{"compound": "Sc4O4I3Br", "space_group": "Cm", "method": "rVV10", "hole mass (harmonic mean over directions) [m_e]": 0.687, "shear modulus (Hill average) [GPa]": 19.20, "Young's modulus (Hill average) [GPa]": 49.38, "highest zone-centre vibration of the computed cell [cm⁻¹]": 557.3, "Poisson's ratio (Hill average)": 0.286}
{"compound": "Cr4Ru", "space_group": "I4/m", "system": "biaxially strained by -1% in the (001) plane", "method": "MS-PBEl", "density of states within about 0.2 eV of the Fermi level [states/eV per atom]": 1.038, "energy relative to the unstrained cell [meV/atom]": 3.701, "mean in-plane stress, positive in tension [GPa]": -5.630}
{"compound": "hexagonal Fe2Ge", "method": "r²SCAN", "remark": "doubtful", "volume [Å³ per atom]": 12.4}
{"compound": "Cd3Cu2ZnO6", "space_group": "C2", "method": "PBEsol", "mean distance from the Cu site to its 4 nearest neighbours [Å]": 1.956}